Simulation summary

- ordered Ga0.25Al0.75As (Pm, monoclinic): GGA-PBE distance from arsenic to the closest atom in its first coordination shell 2.477 angstrom, largest As–ligand distance in the first coordination shell 2.498 angstrom
- NiAs2 (C2/c): GGA-PBEsol distance from arsenic to the closest atom in its first coordination shell 2.284 angstrom, largest As–ligand distance in the first coordination shell 2.487 angstrom
- CsKCr4As4 (C2/m): GGA-PBE distance from arsenic to the closest atom in its first coordination shell 2.426 angstrom, largest As–ligand distance in the first coordination shell 2.491 angstrom
- AsMgO6V (Cm, monoclinic): r²SCAN distance from arsenic to the closest atom in its first coordination shell 1.651 angstrom, largest As–ligand distance in the first coordination shell 1.867 angstrom
- Al4AsGa4N7 (Pm, monoclinic): GGA-PBE distance from arsenic to the closest atom in its first coordination shell 2.269 angstrom, largest As–ligand distance in the first coordination shell 2.325 angstrom
- AsI3 (R-3, rhombohedral), uniaxial ε_[1-100] = +1.6%, ε⊥ = 0: r2SCAN+D3(BJ) (remark: doubtful) distance from arsenic to the closest atom in its first coordination shell 2.660 angstrom, largest As–ligand distance in the first coordination shell 3.253 angstrom
- AsNbP3W (Cm, monoclinic): GGA-PBEsol distance from arsenic to the closest atom in its first coordination shell 2.567 angstrom, largest As–ligand distance in the first coordination shell 2.852 angstrom
- As2AuCoS2 (P2_1, monoclinic): GGA-PBE distance from arsenic to the closest atom in its first coordination shell 2.324 angstrom, largest As–ligand distance in the first coordination shell 2.632 angstrom
- Ba2Al4AsP3 (P21): GGA-PBE distance from arsenic to the closest atom in its first coordination shell 2.521 angstrom, largest As–ligand distance in the first coordination shell 2.566 angstrom
- AlAs2CuP2 (C2, monoclinic): GGA-PBEsol distance from arsenic to the closest atom in its first coordination shell 2.334 angstrom, largest As–ligand distance in the first coordination shell 2.550 angstrom
- AlAs2Ga2P (C2, monoclinic): GGA-PBEsol distance from arsenic to the closest atom in its first coordination shell 2.441 angstrom, largest As–ligand distance in the first coordination shell 2.454 angstrom
- AlAs3Ga2 (Cm, monoclinic): GGA-PBE distance from arsenic to the closest atom in its first coordination shell 2.483 angstrom, largest As–ligand distance in the first coordination shell 2.502 angstrom